Formula	Symmetry	Case	Theory	Remark	Result
copper (Cu)	Fm-3m, no. 225	(100) cleavage with Te replacing Cu atoms at the fracture plane, 3.92 Te per nm² or 1 per 4 primitive cells of the plane, neutral cell, cut between atomic planes 1.79 Å apart, with Te on the relaxed surface after cleaving	r²SCAN	-	electron work function (of the face with Te) 4.5 eV
clean (110) facet of NiAl	-	ordered monolayer of the phosphonic acid C12H27O3P (R-PO(OH)2 → RPO3H* + ½ H2, R = dodecyl), 4.33 molecules per nm², 1 per cell	rev-vdW-DF2	-	number of gauche torsions along the tails, N$_g$ 0 per cell; number of adsorbate–surface bonds averaged over the molecules 2 per molecule; avg. bond length, adsorbate O to substrate Al 1.90 Å
atomic chlorine on Rh(111)	-	1.8 Cl atoms/nm², most stable site	rev-vdW-DF2	-	vertical offset of Cl above the highest atoms of the clean substrate 1.86 Å; nearest-neighbor Cl–Rh distance 2.43 Å; Bader charge on Cl -0.36 e
the reaction HCOOH* → COOH* + H* on Mo(110) precovered with 1.8 CH2CHCHCH2 per nm²	-	1.12 nm² cell	optB88-vdW//rev-vdW-DF2	not checked against measurements; the layer has a lower arrangement that the search missed	ΔE of reaction with adsorbates at infinite separation -0.57 eV
Ge$_4$Se$_3$S	P-1, no. 2	$\mathrm{Ag_{i}}$ defect, an ordered alloy	HSE06	a lower state may be missing; less sure for a partly filled d or f shell; this method missed its lab check	ε(+1/−1) − E$_v$ 1.02 eV; E$_c$ − ε(+1/−1) 0.44 eV
α-cristobalite SiO2(101) with 4.9 single silanols per nm²	-	band of the O-H stretch of weakly hydrogen-bonded OH bonded to Si (the higher in wavenumber of 2 such; 4 modes per cell), 1.6 nm² cell	r2SCAN+rVV10	such values missed their lab check in r2SCAN+rVV10; rough for a hydrogen-bonded group	Morse-corrected vibrational frequency 3579 cm^-1
corundum (alumina)	-	$\mathrm{C_{O}}$-$\mathrm{Cu_{i}}$, charge +1, spin 1, about C1 symmetry, nucleus: Cu with 1 C at 1.89 Å, 5 O at 1.98 to 2.11 Å and 2 Al at 2.21 to 2.27 Å, part of the defect, 1.89 Å from the atom with the most spin	DD-PBE0 on HSE06 geometries	transition-metal guests' couplings missed their lab check; much of the isotropic part may be the PAW potential's error; the orbital term is left out, and may be large	A$_{iso}$(⁶³Cu) 93.4 MHz
elementary step N(CH$_3$)$_2$* → CH$_3$NCH$_2$* + H* on the Al-terminated (001) surface of θ-phase CuAl$_2$ at a preadsorbed O coverage of 13.7 nm⁻²	-	1.46 nm² cell	harmonic transition-state theory on r2SCAN+rVV10//rev-vdW-DF2	the same calculation in rev-vdW-DF2 missed its lab check on clean surfaces' barriers; the surface itself rearranges; the layer rearranges into a lower form than its reference; the layer has a lower arrangement that the search missed; the barrier may be too high, as the path starts above the reactants' lowest state; counts from the reactant's rearranged layer; the top may be too high, as its layer is in a higher form than the reactant's; may include a further rebuilding of the surface	decadic logarithm of the forward rate coefficient in s⁻¹ at 200 °C -7.1; decadic logarithm of the forward rate coefficient in s⁻¹ at 300 °C -3.5; decadic logarithm of the forward rate coefficient in s⁻¹ at 400 °C -1.0
aqueous conversion of [Pb(C2H3O2)2(H2O)] (roughly square pyramidal, singlet, ligand bound by 4 carboxyl O) to [Pb(C2H3O2)2(H2O)2] (pentagonal pyramidal, singlet, ligand bound by 4 carboxyl O)	-	balanced by liquid water; ligand, in any protonation state: acetate	ωB97M-V/SMD//B3LYP-D4 with no outer waters	not checked against measurements	ΔG° at 25 °C 12.4 kJ/mol
clean AlN(000-1)-2×2 with Al adatoms	-	reaction AsH3(g) → AsH2* + H* (dissociative adsorption; AsH2 goes to the Al adatom and H to the N rest atom) at an adatom and the nearest rest atom (bare Al and bare N), 1.00 nm² cell	r2SCAN+rVV10	not checked against measurements	adsorption energy prior to reaction, negative for binding -0.93 eV; reaction energy relative to the separated reactants -3.14 eV
reconstruction of clean monoclinic HfO$_2$(001) in which 2 F were then put in place of O at 8.5 per nm²	-	recoil ejection of F from the surface, kick along the outward normal to the F atom, which has 3 F-Hf bonds to the surface and lies 2.54 Å below the highest atom, 1.06 nm² cell at 0 K, one trajectory after a recoil of 16.88 eV	r2SCAN molecular dynamics	-	peak magnitude of the restoring force acting on the F recoil 10.49 eV/Å; F height change z − z$_0$ at the peak restoring force 1.61 Å; ejection angle from the surface normal as the F clears the surface 45 deg; lateral kinetic energy of the F atom as it clears the surface 1.04 eV; kinetic energy of the substrate when F clears the surface 5.31 eV; largest displacement of any substrate atom when the fluorine atom breaks free of the surface 2.31 Å
bixbyite scandium oxide	-	$\mathrm{Mg_{Sc}}$-$\mathrm{V_{Sc}}$, in its lowest form at each charge	HSE06	the spin is unsure; its two charges lie on unlike sites or axes; not checked against measurements	ε(0/−1) − E$_v$ 1.39 eV; pressure coefficient of the (0/-1) charge transition level with respect to the valence band edge 0 meV/GPa; linear pressure coefficient of E$_{CBM}$ − ε(0/-1) 8 meV/GPa
non-crystalline In–Ga–Zn oxide with [In]:[Ga]:[Zn] = 2:1:1	-	O atom (bonded to 3 In and 1 Ga at 2.05 to 2.23 Å), defect-free, quenched sample 8	r2SCAN with semicore states	such values missed their lab check; a learned potential made the glass	C_Q(¹⁷O) 3.06 MHz
Si$_3$H$_8$* dissociation to SiH$_3$SiHSiH$_3$* + H* on the (100) face of Ni-terminated δ-Ni$_2$Si, axes chosen so that b < a < c, carrying 5.7 Cl per nm²	-	1.05 nm² cell	r2SCAN+rVV10//rev-vdW-DF2	the same calculation in rev-vdW-DF2 missed its lab check on clean surfaces' barriers	reverse activation barrier from the separately adsorbed products 0.82 eV; transition-state energy referenced to the vapour-phase reactant -1.60 eV; transition-state destabilization relative to the clean surface, both energies referenced to the gas (positive = less stable) 1.83 eV
F_i defect in amorphous In-Ga-Zn oxide, cation ratio In:Ga:Zn = 3:1:1	-	at a site where it rests at charge -1 as a fluoride ion, with F bonded to In at 2.24 Å, In at 2.34 Å, In at 2.47 Å, Fermi level at the conduction band minimum, against ½F2	HSE06	a learned potential made the glass; not checked against measurements; one site in one model	defect formation energy, q = -1 -3.02 eV
Si0.5Ge0.5(100)-(2×1), with one Cl on each dimer atom	-	one impact of a neutral 25 eV Kr atom, incident along the normal, aimed at a point 0.1 Å from the highest Si atom, on a line that passes 0.64 Å from Cl 1.9 Å above the top and 0.10 Å from Si at the top, slab at 0 K	r2SCAN molecular dynamics	not checked against measurements; one trajectory, not a mean	count of broken slab bonds among the remaining atoms after relaxation 2; number of bonds formed anew between the slab's remaining atoms, relaxed structure 2